First-principles data

HfZr2Pt2NiAl3 (Imm2)
functional: r²SCAN
remark: doubtful: the cells may differ in a second way, such as a distortion that only some of them made, so their differences needn't come from the stated change
energy relative to the Amm2 ordering: -6.769 meV atom⁻¹